First-principles data

trigonal RbMgMoCl<sub>6</sub> [P312, #149] was studied in DFT-HSE06, where its maximum absolute site-projected moment within Mo spheres equals 2.12 Bohr magnetons. Within DFT-r2SCAN, hexagonal Mg<sub>2</sub>Ni<sub>3</sub>Ga [P6<sub>3</sub>/mmc, #194] is found to have an interband ε<sub>2</sub> at 3 eV of 10 and an interband ε<sub>2</sub> at 5 eV of 6.3. LaIr2SnP [P4/nmm] was studied in DFT-r2SCAN, where its nearest-neighbour Ir–P distance equals 2.27 Å, its nearest-neighbour Ir–Sn distance equals 2.79 Å and its nearest-neighbour La–Ir distance equals 3.13 Å. Within DFT-r2SCAN, tetragonal Ir<sub>2</sub>InGa<sub>2</sub> [P4/mbm, #127] is found to have a V<sub>zz</sub>(In) of 26.4 ×10²¹ V/m², an asymmetry parameter of the electric field gradient at In of 0.00, an absolute value of eQV_zz/h at the indium nucleus of 493 MHz, an In NQR frequency ν<sub>NQR</sub> (highest line) of 82.2 MHz, a V<sub>zz</sub>(Ga) of -6.10 ×10²¹ V/m² and an asymmetry parameter of the electric field gradient at Ga of 0.65. Within DFT-r2SCAN, Mn4FeCo10Si5 [R-3m] is found to have a shear elastic modulus of 128 GPa, an E-modulus of 325 GPa, a ν of 0.27, a density ρ of 7.66 g/cm3, an incompressibility K of 236 GPa and a universal elastic anisotropy (A<sub>U</sub>) of 0.50. Within DFT-r2SCAN, cubic Co<sub>6</sub>Sn<sub>2</sub>B [Fm-3m, #225] is found to have an electronic density of states N(E<sub>F</sub>) with SO coupling of 0.62 per eV per atom. The 193Ir Mössbauer spectrum of rhombohedral Y<sub>2</sub>RhIr<sub>3</sub> [R-3m, #166] was studied in DFT-r2SCAN, where its δ(Ir) relative to metallic Ir equals 1.17 mm/s. monoclinic Sc<sub>6</sub>PSe<sub>2</sub>S<sub>3</sub> [C2/m, #12] was studied in DFT-r2SCAN, where its single-crystal elastic constant C44 equals 75.9 GPa, its single-crystal elastic constant C55 equals 73.1 GPa, its single-crystal elastic constant C66 equals 58.0 GPa, its single-crystal elastic constant C15 equals -18.8 GPa, its single-crystal elastic constant C25 equals 19.4 GPa and its single-crystal elastic constant C35 equals -0.5 GPa. orthorhombic La<sub>3</sub>Pt<sub>2</sub>Si<sub>3</sub> [Cmcm, #63] was studied in DFT-r2SCAN, where its heat of formation equals -1.1 eV/atom. hexagonal Sr<sub>2</sub>Au<sub>3</sub>Sn<sub>6</sub> [P-62m, #189] was studied in DFT-r2SCAN, where its single-crystal elastic constant C11 equals 86.7 GPa, its single-crystal elastic constant C12 equals 51.4 GPa, its single-crystal elastic constant C13 equals 41.8 GPa, its single-crystal elastic constant C33 equals 90.4 GPa and its single-crystal elastic constant C44 equals 11.3 GPa. orthorhombic CeSi<sub>3</sub>N<sub>5</sub> [P2<sub>1</sub>2<sub>1</sub>2<sub>1</sub>, #19] was studied in DFT-r2SCAN, where its ratio of bulk modulus to shear modulus equals 1.69, its longitudinal sound velocity equals 8.18 km/s, its shear-wave speed c<sub>s</sub> equals 4.71 km/s, its average acoustic velocity equals 5.23 km/s, its θ<sub>Debye</sub> equals 685 K and its theoretical minimum κ<sub>L</sub> equals 1.9 W/mK. cubic NpRh<sub>3</sub>H [Pm-3m, #221] was studied in DFT-r2SCAN, where its 450 nm reflectance equals 42 %, its 550 nm reflectance equals 43 %, its 633 nm reflectance equals 49 % and its 650 nm reflectance equals 50 %.